Crystal & Symmetry & System & Method & Remark & Result \\
\hline
polar orthorhombic (Pca21) HfO$_2$ with Sm on 6.25% of the cation sites and compensating vacancies on 1.56% of the O sites & - & stress-free, one Hf$_{30}$Sm$_2$O$_{63}$ SQS, monodomain, 1 = long axis, 3 = polarization direction with fluorite as the nonpolar reference & GGA-PBEsol & not checked against measurements & stiffness matrix element C11 364 GPa; stiffness matrix element C22 373 GPa; stiffness matrix element C33 368 GPa; stiffness matrix element C23 125 GPa; stiffness matrix element C13 115 GPa; stiffness matrix element C12 145 GPa \\
initially bare NiSi(010), in the setting Pnma, whose b is the shortest axis, after adsorbing 14.2 Cl per nm² & - & 1.13 nm² cell & rev-vdW-DF2//r2SCAN+rVV10 & a rebuilt layer, which a real surface needn't reach; the starting surface has a lower form & vacuum level relative to the Fermi level 4.79 eV; work function shift with respect to the unmodified surface -0.08 eV \\
bare Ru(0001) & - & reaction Ta(NMe2)5 → Ta(NMe2)4* + NMe2* (dissociative adsorption), 1.01 nm² cell & RPBE//r2SCAN+rVV10 & r2SCAN+rVV10 missed its lab check on barriers; crowded by its periodic images & forward reaction barrier from the adsorbed state 0.35 eV; E$_{TS}$ − E(separated reactants) 2.87 eV; overall energy barrier (largest rise from any state to a later one) 2.87 eV \\
the gas-phase dissociative ionization e⁻ + InMe2I → InMe2⁺ + I + 2 e⁻ & - & - & CCSD(T)//ωB97X-D3(BJ) & not checked against measurements & thermochemical onset at 0 K 9.01 eV \\
amorphous SiBCN with 8% H (modelled as Si28B24N54C8H10) & - & reaction Si-C + H2 → Si-H + H-C of one molecule with one Si-C bond, at one 1.96 Å bond picked as typical, with the attacked Si bonded to 3 N and 1 C, and the leaving C to 1 B and 3 Si at angles of 80°, 108° and 134° to the bond & transition-state theory on r2SCAN+rVV10 & not checked against measurements; the glass is a bond-switching model; other bonds change too; no tunnelling or back reaction & log10(A/s⁻¹) at 25 °C (ZPE term included in A) 13.7; log10(A/s⁻¹) at 400 °C (ZPE term included in A) 13.4; log10(A/s⁻¹) at 900 °C (ZPE term included in A) 13.2 \\
α-Al$_2$O$_3$ & R$\bar{3}$c & iron in an interstitial position (Fe$_{i}$), charge 0, spin 1, about S6 symmetry, nucleus: Al with 6 O at 1.85 to 1.98 Å, 2.79 Å from the atom with the most spin, mean of 6 alike & PBEsol on HSE06 geometries & the isotropic part lacks core polarization & isotropic hyperfine parameter a for ²⁷Al -1.30 MHz; ²⁷Al dipolar hyperfine coupling b (A$_∥$ = a$_{iso}$ + 2b) 0.84 MHz \\
180° DW on (100) in o-ZrO$_2$ (Pca21) & - & with the tetragonal pattern reversed and the polar layers in register & GGA-PBEsol & not checked against measurements & wall energy 231.2 mJ/m²; coherent wall-motion barrier per step with O passing through the cation plane 26.9 mJ/m²; wall polarization change ΔP, with oxygen crossing the cation layer 132.6 μC/cm² \\
bare Si(100) slab with p(2×2) dimer buckling & - & O atom (in CHO2; bonded to C) of reacted HCOOH (split into CHO2 (on Si) and H (on Si)), adsorbed at a surface density of 0.85 × 10¹⁴ per cm² & HSE06 ΔSCF on r2SCAN+rVV10 geometries & other products may be lower; less sure, as electrons probably drifted into a level that the hole pulls down & BE(O 1s) relative to E$_{vac}$ of the surface prior to adsorption (single-line experimental calibration) 536.86 eV \\